[HSE06 hybrid DFT] monoclinic ZrO2 (space group P21/c), Ge(Zr) defect, charge +1, spin 1/2, about C1 symmetry, nucleus: O with 1 Ge at 1.92 Å and 3 Zr at 2.26 to 2.79 Å, 2.47 Å from the atom with the most spin: site-projected net spin of p character (PAW sphere) = 0.087 electrons
[HSE06 hybrid DFT] wurtzite AlN (space group P63mc), V(Al)-H(i) associate, charge +1, spin 3/2, about Cs symmetry, nucleus: N with 3 Al at 1.88 to 1.90 Å, with the most spin, mean of 3 alike (remark: a state with opposed spins is lower; the ground state is unsure): site-projected net spin of p character (PAW sphere) = 0.520 electrons
[HSE06 hybrid DFT] HfO2 (space group Pca21), Al on Hf's site, charge +1, spin 1, about C1 symmetry, nucleus: O with 1 Al at 1.95 Å and 2 Hf at 2.05 to 2.20 Å, 2.42 Å from the atom with the most spin (remark: a lower, rearranged state exists; the electron may be partly the host's own): site-projected net spin of p character (PAW sphere) = 0.137 electrons
[HSE06 hybrid DFT] β-Ga2O3 (space group C2/m), As on O's site, charge +2, spin 1/2, on the O site with 3 Ga at a mean 1.91 Å, about C1 symmetry, nucleus: O with 4 Ga at 1.89 to 2.14 Å, 3.03 Å from the atom with the most spin (remark: this charge is never the stable one): site-projected net spin of p character (PAW sphere) = 0.026 electrons
[HSE06 hybrid DFT] beta-Si3N4, Pt(i) defect, charge +1, spin 1/2, about Ci symmetry, nucleus: N with 3 Si at 1.77 Å and 1 Pt at 2.40 Å, 2.4 Å from the atom with the most spin, mean of 4 alike: site-projected net spin of p character (PAW sphere) = 0.049 electrons
[HSE06 hybrid DFT] α-quartz SiO2 (space group P3221), Al on Si's site next to F on O's site, charge -1, spin 1/2, about C1 symmetry, nucleus: O with 2 Si at 1.61 to 1.65 Å, 1.65 Å from the atom with the most spin (remark: this charge is never the stable one): site-projected net spin of p character (PAW sphere) = 0.075 electrons
[HSE06 hybrid DFT] hexagonal BN, O(N) defect, at the measured lattice, charge 0, spin 1/2, about Cs symmetry, nucleus: O with 3 B at 1.44 to 1.61 Å, part of the defect, 1.61 Å from the atom with the most spin: site-projected net spin of p character (PAW sphere) = 0.019 electrons
[HSE06 hybrid DFT] HfSiO4 (space group I41/amd), V(O) defect, charge +1, spin 1/2, about Cs symmetry, nucleus: O with 1 Si at 1.63 Å and 2 Hf at 2.14 to 2.22 Å, 3.47 Å from the atom with the most spin, mean of 2 alike (remark: this charge is never the stable one): site-projected net spin of p character (PAW sphere) = 0.011 electrons